DFT results

Formula	Space group	Case	Functional	Remark	Formation energy [eV per atom]	experiment
TlGaTe2	I4/mcm, No. 140	-	LDA	-	-0.3	-
RuIr3Si8	Cmmm	-	PBE+rVV10L	doubtful: it includes the strain energy of another functional's geometry	-0.4	-
TaVC2	P4/mmm, No. 123	-	PBEsol	-	-0.6	-
In2Al2AsSb3	Pmm2, No. 25	-	r²SCAN+D3(BJ)	doubtful: it includes the strain energy of another functional's geometry	-0.3	-
WGeO4	Pnna, No. 52	-	PBE	-	-1.8	-
Ni2Al	P-3m1, No. 164	-	LDA	doubtful: it includes the strain energy of another functional's geometry	-0.5	-
Sn6C5	C2/m, No. 12	-	PET-OMat-S (machine-learned potential)	-	1.2	-
AuAg2In	P3m1	-	PET-OMat-S (machine-learned potential)	-	0.0	-
MgSiPAs	R3m, No. 160	-	PBEsol	-	-0.1	-
Ru3Ga4	C2/m, No. 12	-	revPBE	doubtful: it includes the strain energy of another functional's geometry	0.0	-
ScTaSe2Te2	-	sheet	PET-MAD-S 1.6 (machine-learned potential)	-	-1.0	-
CsTlH2	R-3m	-	PBEsol	-	0.1	-
Ta3Mo5	Pmmm, No. 47	-	MS2	-	-0.1	-
Cu3ZnS4	P3m1, No. 156	-	MACE-MPA-0 (machine-learned potential)	-	-0.3	-
Hf2GeSiO8	I-4, No. 82	-	PBE	doubtful: it includes the strain energy of another functional's geometry	-2.8	-
AgZn	P4/mmm, No. 123	initial space group Cmmm	rSCAN	doubtful: it includes the strain energy of another functional's geometry	0.0	AgZn (phase not stated): formation enthalpy = -14.2 kJ/mol, or -0.0737 eV/atom (298 K)